Simulation summary

HSE06 run on Ta4BP in I422, tetragonal finished: electronic density of states near the Fermi level (within about 0.4 eV) = 0.337 states/eV per atom
r2SCAN run on Ta2Fe3Co in R-3m, neutral O interstitial, 24-atom cell, from the pure elements finished: defect formation enthalpy ΔHf = -1.44 eV
r2SCAN run on Ba3Ag8Ga3 in P-1, triclinic, lanthanum incorporated on the barium sublattice (LaBa) (17-fold site), on 1 of 6 sublattice sites finished: substitutional energy = -0.64 eV
r2SCAN run on In4P3Sb in R3m finished: lattice parameter a = 4.286 Å, unit cell dimension c = 42.19 Å, volumetric mass density = 5.002 g/cm^3, mean distance to the closest neighbouring atom = 2.587 Å, min. internuclear distance = 2.547 Å
PBEsol run on InSnBr3 in R3c, Pb substituting for In, 1 in 6 finished: lattice parameter a = 7.755 Å, unit cell dimension c = 20.83 Å, average distance from the dopant site to its 6 nearest neighbors = 3.053 Å, relative variation of the volume per atom = 0.213 %
r2SCAN+rVV10 run on Mg2HgZn2Te5 in Imm2, orthorhombic, (100) facet, film 8.9 angstroms in thickness finished: ionization potential (IP) = 5.61 eV
HISS run on CaSn2S5 in Pmmn, orthorhombic, two-dimensional structure, thickness 1 layer finished: EA = 4.50 eV
PET-OMat-S (machine-learned potential) run on Ta4Nb5 in P-3m1, trigonal finished: Voigt–Reuss–Hill shear modulus = 17.46 GPa, E_Hill = 50.69 GPa, C11 = 196.1 GPa, C12 = 156.5 GPa, C13 = 170.8 GPa, C33 = 191.1 GPa
r2SCAN run on CrTiZrN3 in I4mm, tetragonal, oxygen incorporated on the nitrogen sublattice (ON) (next to 4 Cr, 1 Ti and 1 Zr), on 1 of 15 sublattice sites (remark: doubtful: it includes the strain energy of another functional's geometry) finished: substitutional energy = -1.67 eV
WC run on WMo2Al8 in C2/m, monoclinic, gallium incorporated on the aluminum sublattice (GaAl) (next to 8 Al, 3 Mo and 1 W), on 1 of 24 sublattice sites (remark: doubtful: it includes the strain energy of another functional's geometry) finished: substitutional energy = 0.19 eV
HSE06 run on Rb2AgTaS4 in P-1, triclinic, selenium incorporated on the sulfur sublattice (SeS), on 1 of 16 sublattice sites finished: lattice parameter a = 6.013 Å, b-axis lattice constant = 7.591 Å, unit cell dimension c = 12.37 Å, average distance from the dopant site to its 2 nearest neighbors = 2.540 Å, relative variation of the volume per atom = 0.634 %
HISS run on VRu3 in P6_3/mmc, hexagonal, (10-10) facet, film 14.0 angstroms in thickness finished: electronic density of states near the Fermi level (within about 0.2 eV) = 0.871 states/eV per atom
r2SCAN+rVV10 run on AlBN2 in Pc, monoclinic, (010) facet, film 5.6 angstroms in thickness finished: EA = 2.15 eV
r2SCAN run on SrMgTiPt2 in I-4m2, tetragonal, (100) facet, film 4.3 angstroms in thickness finished: electronic density of states near the Fermi level (within about 0.2 eV) = 0.999 states/eV per atom
HSE06 run on Ag6InGa8 in R-3, rhombohedral, neutral indium on the gallium site (InGa) (10-fold site), 30-atom supercell (remark: doubtful) finished: electronic density of states near the Fermi level (within about 0.4 eV) = 0.235 states/eV per atom
r2SCAN run on V5Mo in P-3m1, trigonal, tungsten incorporated on the vanadium sublattice (W_{V}) (site 1 of 3), on 1 of 30 sublattice sites finished: substitutional energy = -0.13 eV
r2SCAN run on Sc6MnAs2 in P-62m, hexagonal, (10-10) facet, film 12.5 angstroms in thickness finished: electronic density of states near the Fermi level (within about 0.2 eV) = 0.797 states/eV per atom
r2SCAN run on BeCdSSe in P3m1, trigonal, (11-20) facet, film 5.7 angstroms in thickness finished: surface energy per unit area = 0.16 J/m²
PBEsol run on BaYAgSSe2 in Cmcm, neutral Y-on-Ag antisite, 36-atom cell, from the pure elements finished: defect formation enthalpy ΔHf = -0.26 eV
HSE06 run on Sc4AsBi3 in Cmmm, neutral Bi vacancy (site 1 of 2), 32-atom cell, from the pure elements (remark: doubtful: it includes the strain energy of another functional's geometry) finished: defect formation enthalpy ΔHf = 2.70 eV
r2SCAN+rVV10 run on PbO in P2_12_12_1, orthorhombic, (100) facet, film 7.9 angstroms in thickness finished: EA = 2.86 eV
PBEsol run on TiCu2Ge in P4/mmm, tetragonal, neutral copper vacancy defect (VCu), 32-atom cell, μi = μi(pure element) finished: defect formation enthalpy ΔHf = 1.12 eV
r2SCAN run on AcOCl in P4/nmm, (100) surface, 4.2 Å film finished: EA = 1.78 eV
TM run on Ba4C4BrCl in C2, monoclinic finished: formation energy referenced to the C2/c phases of Ba2C2Br and Ba2C2Cl = 2.171 meV/atom
PBEsol run on Pt5Sn in Cmmm, orthorhombic, neutral platinum vacancy defect (VPt) (site 1 of 3), in the tin-rich limit, using a cell of 36 atoms finished: defect formation enthalpy ΔHf = -0.12 eV
LAK run on SnSiGe2 in Pmc21, (010) surface, 14.2 Å film, hydrogen-capped finished: ionization potential (IP) = 4.34 eV
PBEsol run on Co8Si in I4/mmm, tetragonal, (110) facet, film 5.2 angstroms in thickness finished: magnetization M = 1.40 Bohr magnetons per atom
HSE06 run on orthorhombic BaTiO3 finished: calculated largest Eg near the Fermi energy = 3.589 eV, calculated occupied-unoccupied gap = 3.589 eV; vs measured: BaTiO3 (perovskite): band gap 3.2 eV (approximate, undoped)
HSE06 run on Rb2TlInO4 in P2/m, monoclinic, neutral rubidium vacancy defect (VRb) (site 2 of 2), 32-atom cell, μi = μi(pure element) (remark: doubtful: it includes the strain energy of another functional's geometry) finished: defect formation enthalpy ΔHf = 3.14 eV
PBEsol run on Zr6NbC7 in R-3m, rhombohedral, neutral zirconium vacancy defect (VZr) (site 1 of 3), 42-atom cell, μi = μi(pure element) (remark: doubtful: the cell's symmetry or starting geometry may have kept it from a lower structure) finished: defect formation enthalpy ΔHf = 9.54 eV
DD-PBE0 run on Zn3SSe2 in P3m1, neutral H interstitial, 36-atom cell finished: calculated largest Eg near the Fermi energy = 1.205 eV, calculated occupied-unoccupied gap = 1.039 eV, net μ_spin per cell = 1 Bohr magnetons, maximum spin magnetic moment on a single atom = 0.146 Bohr magnetons
r2SCAN run on Y6Si2SbTe3 in P-1, triclinic, neutral antimony on the tellurium site (SbTe) (site 1 of 2), 36-atom supercell finished: average outward breathing displacement of the defect's nearest neighbours = -0.050 Å, maximum atomic displacement in the host lattice = 0.058 Å